Simulation summary

| Crystal | Symmetry | Case | Method | Remark | Result |
|---|---|---|---|---|---|
| HfZr₄SiN₂ | No. 187 | biaxially strained by +1.2% in the (0001) plane | r²SCAN | - | density of states within about 0.2 eV of the Fermi level 0.596 states/eV per atom; energy relative to the unstrained cell 4.274 meV/atom; mean in-plane stress, positive in tension 3.356 GPa |
| PdNiZr₂ | No. 26 | - | r²SCAN | - | density of states within about 0.2 eV of the Fermi level 0.816 states/eV per atom |
| Co₄Rh₃Ni | No. 99 | - | GAM | - | density of states within about 0.2 eV of the Fermi level 1.236 states/eV per atom; spin polarisation near the Fermi level -42.93 %; largest spin moment on one atom 1.927 μB |
| CoPd₂Ti | No. 123 | same cell size and shape as HfPd₂Co | SCAN+rVV10 | doubtful | density of states within about 0.2 eV of the Fermi level 0.470 states/eV per atom; mean Fermi velocity 2.548 10⁵ m/s; spin polarisation near the Fermi level -85.67 %; largest spin moment on one atom 1.656 μB |
| PtCu3 | Pmm2 | -3% uniaxial strain along [010] | TASK | - | density of states within about 0.2 eV of the Fermi level 0.277 states/eV per atom; mean Fermi velocity 7.237 10⁵ m/s |
| GaNbHfC | No. 187 | - | TM | - | density of states within about 0.2 eV of the Fermi level 0.290 states/eV per atom |
| PbCrF6 | R-3m | - | PBEsol | - | density of states within about 0.2 eV of the Fermi level 0.787 states/eV per atom; spin polarisation near the Fermi level 100 %; largest spin moment on one atom 1.611 μB |
| Co₂NiGe₂ | No. 127 | - | vdW-DF-C09 | - | density of states within about 0.2 eV of the Fermi level 0.705 states/eV per atom |
| CuHg₅Ag | No. 107 | - | HISS | - | density of states within about 0.2 eV of the Fermi level 0.248 states/eV per atom |
| LaSi4C4 | P-6m2 | - | r²SCAN | - | density of states within about 0.2 eV of the Fermi level 0.331 states/eV per atom |
| TiNbMo2O6 | R3 | - | LDA | - | density of states within about 0.2 eV of the Fermi level 0.731 states/eV per atom; spin polarisation near the Fermi level -17.51 %; largest spin moment on one atom 0.689 μB |
| GeSb₂Se₂Te₂ | No. 166 | at p = 1 GPa | PBEsol | - | density of states within about 0.2 eV of the Fermi level 0.433 states/eV per atom |
| Ru₄AgCo₂ | No. 44 | - | LDA | - | density of states within about 0.2 eV of the Fermi level 1.218 states/eV per atom; spin polarisation near the Fermi level -15.13 %; largest spin moment on one atom 1.050 μB |
| Al₄Cu₃Ru | No. 123 | - | TM | - | density of states within about 0.2 eV of the Fermi level 0.365 states/eV per atom |
| D022 Pd₃Nb | - | - | HSE06 | - | density of states within about 0.2 eV of the Fermi level 0.332 states/eV per atom; mean Fermi velocity 6.081 10⁵ m/s |
| ordered Sc₂SSe₀.₅Te₁.₅ | No. 44 | - | PBEsol | - | density of states within about 0.2 eV of the Fermi level 0.489 states/eV per atom |